{"compound": "IrOI2", "space_group": "Immm", "method": "HSE06+D3(BJ)", "calculated band gap Eg [eV]": 0.00}